Simulation summary

Compound, Space group, Functional, Remark, Result
IrRh2HfB, "P4/mmm, tetragonal", DFT (r2SCAN), -, nearest neighbours (Ir–B) 2.05 Å; nearest neighbours (Rh–B) 2.06 Å; nearest neighbours (Hf–Rh) 2.91 Å
MnK2I4, "P21/m, monoclinic", r2SCAN+U+rVV10, -, calculated band gap 3.8 eV
Al3Ir2Y, "P6/mmm, hexagonal", DFT (r2SCAN), "metallic, and in good metals electrons carry most of the heat", electronic thermal conductivity by Wiedemann Franz at 300 K 34 W/(m K); bulk over shear modulus 1.84; longitudinal sound speed 5.45 km/s; transverse sound speed 3.06 km/s; mean sound speed 3.41 km/s; Debye temperature 394 K; minimum lattice thermal conductivity 0.97 W/(m K)
Zn2Ag4MgLa, "R-3m, rhombohedral", DFT (r2SCAN), -, reflectance (450 nm) 56 %; reflectance (550 nm) 70 %; reflectance (633 nm) 74 %; reflectance (650 nm) 75 %